First-principles data

[GGA-PBEsol] tetragonal LaTa₂Fe₃ [#123]: C33 = 304.0 GPa, C44 = 31.69 GPa, ν_VRH = 0.336, longitudinal wave velocity of the polycrystalline aggregate = 4.581 km s⁻¹, vt (polycrystal) = 2.279 km s⁻¹, Debye temperature derived from elastic moduli = 304.7 K
[r2SCAN+SOC] rhombohedral perovskite LaCuO₃, Ga_Cu center, 1 out of 8: density of states within about 0.4 eV of the Fermi energy = 0.259 states/eV per atom
[GGA-PBEsol] hexagonal BaAlGe [#187], V_Ba (q = 0) center, 24-atom supercell: density of states within about 0.4 eV of the Fermi energy = 0.479 states/eV per atom
[PET-OMat-S (machine-learned potential)] monoclinic In₂Ga₂N₃As [#8] (remark: without LO-TO splitting): highest Γ-point phonon frequency = 521 cm⁻¹
[r2SCAN meta-GGA] pilsenite (Bi₄Te₃), (11-20) facet, thickness t = 4.5 Å: work function φ = 3.93 eV
[r2SCAN+rVV10] rhombohedral BaCoF₆ [#166], (11-20) facet, thickness t = 3.6 Å: ionization energy = 8.36 eV
[rVV10] orthorhombic TaCl₃Br [#71], Brᵢ (q = 0) center, 30-atom supercell: net magnetic moment of the simulation cell (spin only) = 1 μB, max. atomic spin moment ms = 0.274 μB
[GGA-PBEsol] TaRhP [P31m], neutral Rh-on-P antisite (9-fold site), 27-atom cell (remark: doubtful: the average over energy may be far from the value at the Fermi level itself, and can even change the other way): density of states within about 0.4 eV of the Fermi energy = 0.483 states/eV per atom
[GGA-PBEsol] ZrTaV2Ge2 [P4mm], Ti substituting for Zr, 1 in 4: density of states within about 0.4 eV of the Fermi energy = 0.508 states/eV per atom
[HSE06 hybrid DFT] RuBiSb [P21/c], (100) surface, 11.4 Å film: computed energy band gap = 0.00 eV
[DFT-LDA] hexagonal ScCu₂Al₃ [#191], Hf_Sc center, doped with 25% hafnium (remark: doubtful: the k-mesh, or the interpolation on it, may be too coarse): density of states within about 0.4 eV of the Fermi energy = 0.331 states/eV per atom
[mBEEF] hexagonal Zr₃TiWSi₃ [#188], Sc_Ti center, 1 out of 4 (remark: doubtful: it includes the strain energy of another functional's geometry): energy of substitution = 0.51 eV
[DFT-LDA] Nb2C [P-3m1] (remark: doubtful): mean Fermi speed = 2.721 10⁵ m/s
[SevenNet-0 (machine-learned potential)] tetragonal Mn₂GeSe₄ [#121], (101) facet, thickness t = 5.1 Å (remark: not the ground state): surface formation energy = 0.20 J m⁻²
[HSE03] rock-salt zinc oxide [#225], (110) facet, thickness t = 4.5 Å: computed energy band gap = 0.17 eV; vs measured: bulk ZnO (hexagonal, P63mc): band gap = 3.35 eV
[BEEF-vdW] Ta5Ga2Si [Fmmm], neutral Si vacancy, 32-atom cell, from the pure elements (remark: doubtful: it includes the strain energy of another functional's geometry): ΔEf = 5.09 eV
[HSE06 hybrid DFT] cubic ScAgZn₂ [#225], La_Sc center, 1 out of 8: density of states within about 0.4 eV of the Fermi energy = 0.328 states/eV per atom
[OFR2] trigonal Mg₆Ir₂Ag [#164], Al_Mg center (next to 4 Ir and 10 Mg), 1 out of 24: density of states within about 0.4 eV of the Fermi energy = 0.402 states/eV per atom
[GGA-PBEsol] hexagonal Sc₆MoAs₂ [#189], Ta_Sc center (12-fold site), 1 out of 18: energy of substitution = 0.53 eV
[optPBE-vdW] tetragonal W₅As₄ [#87], (110) facet, thickness t = 13.6 Å: density of states within about 0.2 eV of the Fermi energy = 0.586 states/eV per atom
[HISS] cubic Pd₂AuBi [#225], (110) facet, thickness t = 9.3 Å (remark: doubtful: it includes the strain energy of another functional's geometry): surface formation energy = 0.85 J m⁻²
[PBEsol+DMFT] tetragonal KMnSb [#129], (100) facet, thickness t = 6.8 Å (remark: not the ground state): maximum PM-phase persistent d-shell moment = 3.639 μB, maximum instantaneous local moment of a d shell = 3.766 μB
[HSE06 hybrid DFT] monoclinic HfTi₂VO₈ [#8], N_O center (site 2 of 8), 1 out of 32: computed HOMO-LUMO energy gap ΔEHL = 0.000 eV, net magnetic moment of the simulation cell (spin only) = 3 μB, max. atomic spin moment ms = 0.982 μB
[r2SCAN+rVV10] monoclinic CaTlI₃ [#11], isolated sheet, 2 monolayers: energy of cleavage = 0.23 J m⁻²